First-principles data

r2SCAN predicts that the Ti₄As₃(100) surface (No. 220) has a vacuum work function of 4.17 eV.
r2SCAN predicts that the Al₂CoMn₅Ta₄(010) surface (No. 12) has a vacuum work function of 4.09 eV.
r2SCAN predicts that the Fe₅Mn₂(-221) surface (No. 2) has a vacuum work function of 4.58 eV.
r2SCAN predicts that the (001) surface of TiMo2Fe2Ru4Zn2Sb (I4/mmm) has a vacuum work function of 4.07 eV.
r2SCAN predicts that the SnScO₂(01-18) surface (No. 166) has a vacuum work function of 3.85 eV.
r2SCAN gives the Nb₅HfC₄(11-2) surface (No. 12) a vacuum work function of 3.83 eV.
r2SCAN gives the (11-20) surface of VCrAl (P3m1) a vacuum work function of 4.73 eV.
r2SCAN gives the MgYbNa₂S₃(103) surface (No. 62) a vacuum work function of 2.79 eV.
r2SCAN+rVV10 gives the Th₃La₂(0001) surface (No. 166) a vacuum work function of 3.46 eV.
r2SCAN gives the Heusler InAu₂Sc(111) surface a vacuum work function of 4.48 eV.
r2SCAN gives the (061) surface of ThMnSi2 (Cmcm) a vacuum work function of 3.67 eV.
r2SCAN gives the (011) surface of CoPd5Si2 (P-1) a vacuum work function of 4.69 eV.
r2SCAN gives the Al₃MnCa₂(11-20) surface (No. 194) a vacuum work function of 3.69 eV.
r2SCAN predicts that the Co₉Ta₂Ti(20-21) surface (No. 164) has a vacuum work function of 5.02 eV.
r2SCAN gives the (10-10) surface of Zr3Os3BeSi2 (P-62m) a vacuum work function of 4.10 eV.
r2SCAN predicts that the (110) surface of VMo (Imma) has a vacuum work function of 3.99 eV.